Calculated properties

otherwise H-passivated Si(001)-2×1 surface, reaction SiCl2(g) → SiCl2* (addition to dangling bonds; the Si atom bridges the two sites) at the two atoms of one dimer (bare Si and bare Si), 2.36 nm² supercell by HSE06-D3(BJ)//r2SCAN+rVV10 (remark: not checked against measurements; one of the step's bonds has already formed) -> reactant adsorption energy (negative if bound) -2.25 eV